Computed values

| Crystal | Space group | System | Method | Remark | Result |
|---|---|---|---|---|---|
| Ba2Co3IrAs4 | C222 | - | GGA-PBEsol | doubtful: it relaxed to a cell whose proportions differ from the given one's by over 8% | density of states within about 0.4 eV of the Fermi level 0.706 states/eV per atom; spin polarisation near the Fermi level 6.92 %; shear modulus (Hill average) 44.59 GPa; Young's modulus (Hill average) 113.9 GPa; highest zone-centre vibration of the computed cell 298.9 cm⁻¹; largest spin moment on one atom 0.424 μB |
| Ag2BiSbSe4 | P2/m, No. 10 | - | r²SCAN | doubtful: the gap is so narrow that the bands may be crossed or inverted | calculated smallest direct gap 0.843 eV |
| Rb2ZnSe2 | Ibam, No. 72 | - | r²SCAN+D3(BJ) | - | mean electron effective mass 0.25 m_e |
| CoRh2Au | I-4m2, No. 119 | - | r²SCAN | - | formation energy 0.14 eV/atom |
| H6O2ICl | R3m, No. 160 | (0001) biaxial strain, ε = -3% | r²SCAN+D3(BJ) | - | energy relative to the unstrained cell 2.298 meV/atom; mean in-plane stress, positive in tension -0.855 GPa |
| AgS2 | Cc, No. 9 | - | HSE | - | calculated band gap 2.50 eV |
| Co3RuPd4Si4 | I-42m | - | r²SCAN | - | formation energy -0.44 eV/atom |
| Ba4CaBi2O2 | P4/mmm | - | HSE | - | calculated band gap 0.59 eV |